Within optB88-vdW//r²SCAN+rVV10, the reaction [C6H6N]* + Hf(OiPr)4 → OiPr* + [C6H6N]Hf(OiPr)3 (Hf(OiPr)4 = tetraisopropoxohafnium) at a full inhibitor layer of aniline (bound by aniline + OH* → C6H6N* + H2O; 4.2 per nm²), less one molecule per cell, on a-HfO<sub>2</sub> (6.7 OH/nm²) (1.19 nm² periodic slab model) (remark: not checked against measurements; from a constrained structure, not a true saddle; one patch of a glass that a learned potential made) is found to have a transition-state energy (relative to the separated reactants) of -0.79 eV.
The reaction [C7H7N]H* + Hf(NMe2)4 → [C7H7N]Hf(NMe2)3* + HNMe2 (Hf(NMe2)4 = tetrakis(dimethylamido)hafnium) at a full inhibitor layer of p-toluidine (bound by toluidine → C7H8N* + ½ H2; 1.9 per nm²) on bare ruthenium(0001) (1.57 nm² periodic slab model) was studied in optB88-vdW//r²SCAN+rVV10 (remark: not checked against measurements), where its transition-state energy (relative to the separated reactants) equals -0.04 eV, its activation barrier (from the adsorbed state) equals 0.97 eV, its reaction energy (from the separated reactants to the adsorbed products) equals -0.61 eV and its reaction energy (from the separated reactants to the separated products) equals -0.52 eV.
Within rev-vdW-DF2//r²SCAN+rVV10, the reaction MoCl5 → MoCl4* + Cl* at a full inhibitor layer of 1,2-ethanedithiol (bound by ethanedithiol + OH* → C2H5S2* + H2O; 2.7 per nm²) on a-Al<sub>2</sub>O<sub>3</sub> (7.2 OH/nm²) (1.11 nm² periodic slab model) (remark: not checked against measurements; from a constrained structure, not a true saddle; one patch of a glass that a learned potential made; the slab has a lower form) is found to have a transition-state energy (relative to the separated reactants) of -0.04 eV, an activation barrier (from the adsorbed state) of 1.20 eV and a shift of the transition-state energy by the inhibitor (inhibited less uninhibited surface, each at its best site) of 1.37 eV.
The reaction SiH3(NSi2H6) → SiH3(NSi2H6)* (between the inhibitors) at a full inhibitor layer of aniline (bound by aniline → C6H6N* + ½ H2; 2.7 per nm²) on bare W(110) (1.48 nm² cell) was studied in optB88-vdW//r²SCAN+rVV10 (remark: not checked against measurements; the inhibitors move aside, over an unknown barrier; the top may be a constrained point on the way into the layer), where its transition-state energy (relative to the separated reactants) equals -0.47 eV and its activation barrier (from the adsorbed state) equals 0.32 eV.
Within rev-vdW-DF2//r²SCAN+rVV10, the reaction [C4H9S]* + Hf(NMe2)4 → NMe2* + [C4H9S]Hf(NMe2)3 (Hf(NMe2)4 = tetrakis(dimethylamido)hafnium) at a full inhibitor layer of butanethiol (bound by BuSH → C4H9S* + ½ H2; 5.9 per nm²), less one molecule per cell, on bare Cu(100) (1.01 nm² cell) (remark: not checked against measurements; a surface atom is drawn up, over an unknown barrier; an inhibitor lifts off the surface, over an unknown barrier; from a constrained structure, not a true saddle; the reference layer relaxed to a lower form) is found to have a transition-state energy (relative to the separated reactants) of 2.12 eV and an activation barrier (from the adsorbed state) of 2.73 eV.
Within HSE06-D3(BJ)//r²SCAN+rVV10, the reaction Si-H* + MoCl5 → Si-Cl* + MoHCl4 at a full inhibitor layer of (dimethylamino)trimethylsilane (bound by SiMe3(NMe2) + H* → SiC3H9* + C2H7N; 3.4 per nm²), less one molecule per cell, on Si(100)(2×1) saturated with one OH/H pair per dimer (all OH on one side of the row) (1.18 nm² periodic slab model) (remark: not checked against measurements; an unconfirmed saddle; its electronic state is in doubt) is found to have a transition-state energy (relative to the separated reactants) of 0.34 eV and a shift of the transition-state energy by the inhibitor (inhibited less uninhibited surface, each at its best site) of 0.87 eV.
Within r²SCAN+rVV10, the reaction Ru(EtCp)* + H2 → RuH* + EtCpH on O-Ru(EtCp)*-modified a-Ta<sub>2</sub>O<sub>5</sub> (4.7 OH per square nanometre), the chemisorbed product of O-H* + Ru(EtCp)(dmpd) → O-Ru(EtCp)* + Hdmpd (1.27 nm² periodic slab model) (remark: not checked against measurements; from a constrained structure, not a true saddle; one patch of a glass that a learned potential made; the precursor's own reaction is doubtful; the slab has a lower form) is found to have a transition-state energy (relative to the separated reactants) of 0.31 eV.
The reaction RuCpEt(CO)2 → Ru(C5H5)Et(CO)* + CO* (RuCpEt(CO)2 = dicarbonyl(cyclopentadienyl)(ethyl)ruthenium) at a full inhibitor layer of acetylacetone (enol) (bound by Hacac → C5H7O2* + ½ H2; 3.4 per nm²), less one molecule per cell, on clean (100) surface of TiN (1.78 nm² periodic slab model) was studied in r²SCAN+rVV10 (remark: not checked against measurements; an unconfirmed saddle), where its transition-state energy (relative to the separated reactants) equals 1.47 eV and its shift of the transition-state energy by the inhibitor (inhibited less uninhibited surface, each at its best site) equals 2.09 eV.
Within optB88-vdW//r²SCAN+rVV10, the reaction Ru(EtCp)* + H2 → RuH(EtCp)* + H* (with that H on an atom that held the fragment) on β-Si3N4(0001) with 6.0 OH and 6.0 NH per nm², carrying the product of O-H* + Ru(EtCp)(dmpd) → O-Ru(EtCp)* + Hdmpd (1.50 nm² periodic slab model) (remark: not checked against measurements; the reference surface relaxed to a lower form; the slab has a lower form) is found to have a transition-state energy (relative to the separated reactants) of 0.84 eV and a reaction energy (from the separated reactants to the adsorbed products) of 0.19 eV.
The reaction O-[C3H9Si]* + NiCp2 → O-Ni(C5H5)* + [C3H9Si]C5H5 (NiCp2 = bis(cyclopentadienyl)nickel) at a full inhibitor layer of (dimethylamino)trimethylsilane (bound by SiMe3(NMe2) + H* → SiC3H9* + C2H7N; 2.8 per nm²), less one molecule per cell, on amorphous SiO2 with 4.1 OH per nm² (1.45 nm² cell) was studied in ωB97M-V//r²SCAN+rVV10 (remark: not checked against measurements; a higher saddle may lie on the way; an unconfirmed saddle; one patch of a glass that a learned potential made; the slab has a lower form), where its transition-state energy (relative to the separated reactants) equals 2.65 eV and its activation barrier (from the adsorbed state) equals 3.42 eV.
Within RPBE//r²SCAN+rVV10, the reaction CoCp2 → C10H9Co* + H* (by C-H scission, and then H2O leaves to the gas, taking the surface's OH with it; CoCp2 = bis(cyclopentadienyl)cobalt) on disordered RuO<sub>2</sub> on Ru(0001) with an OH density of 3.8 nm⁻² (ruthenium native-oxide model) (1.57 nm² periodic slab model) (remark: r2SCAN+rVV10 missed its lab check on barriers; its electronic state is in doubt; one patch of a glass that a learned potential made) is found to have a transition-state energy (relative to the separated reactants) of 0.92 eV.
The reaction [C2H3O2]* + MoCl5 → Cl* + [C2H3O2]MoCl4* at a full inhibitor layer of acetic acid (bound by AcOH + OH* → C2H3O2* + H2O; 5.7 per nm²) on wurtzite CoO(0001) with 5.7 bridging OH per nm² (a model of cobalt's native oxide) (1.40 nm² cell) was studied in r²SCAN+rVV10 (remark: not checked against measurements; from a constrained structure, not a true saddle; its electronic state is in doubt; the top may be a constrained point on the way into the layer), where its transition-state energy (relative to the separated reactants) equals 0.11 eV.
Within optB88-vdW//r²SCAN+rVV10, the reaction Ru(acac)3 → C15H20O6Ru* + H* (by C-H scission; Ru(acac)3 = tris(acetylacetonato)ruthenium) on bare platinum(111) (1.67 nm² periodic slab model) (remark: r2SCAN+rVV10 missed its lab check on barriers; its electronic state is in doubt) is found to have a transition-state energy (relative to the separated reactants) of -0.98 eV.
The reaction C6H9* + H2 → hexyne + H* at a full inhibitor layer of 3-hexyne (bound by hexyne → C6H9* + ½ H2; 3.4 per nm²) on bare cobalt(0001) (1.47 nm² periodic slab model) was studied in rev-vdW-DF2//r²SCAN+rVV10 (remark: r2SCAN+rVV10 missed its lab check on layers' densities and losses; a higher saddle may lie on the way; a lower path may exist), where its transition-state energy (relative to the separated reactants) equals -0.29 eV and its largest barrier from a minimum on the path itself equals 0.26 eV.
Within optB88-vdW//r²SCAN+rVV10, the reaction Ru(C6H6)(chd) → Ru(C6H6)* + chd* (Ru(C6H6)(chd) = (benzene)(1,3-cyclohexadiene)ruthenium) on clean C54-TiSi<sub>2</sub>(001) (1.57 nm² periodic slab model) (remark: r2SCAN+rVV10 missed its lab check on barriers; from a constrained structure, not a true saddle; the slab has a lower form) is found to have a transition-state energy (relative to the separated reactants) of -2.37 eV.